DFT results

transition-state theory on optB88-vdW//r2SCAN+rVV10 gives the reaction MoO2Cl2 → MoOCl2* + O* at a full inhibitor layer of 3-hexyne (bound by hexyne → C6H9* + ½ H2; 3.2 per nm²) on pristine Ru(0001) (1.57 nm² cell, gas at 10 Pa) (remark: not checked against measurements; from a constrained structure, not a true saddle; the inhibitors move aside, over an unknown barrier; the top may be a constrained point on the way into the layer; with estimated vibrations) a Arrhenius activation energy of the reaction from the adsorbed state (400 °C) of 1.12 eV, a log10 of the rate constant of the reaction from the adsorbed state in s⁻¹ (400 °C) of 4.2, a log10 of the reverse rate constant in s⁻¹ (400 °C) of 6.4 and a log10 of the forward rate per site in s⁻¹, ignoring the reverse reaction (400 °C) of -3.7.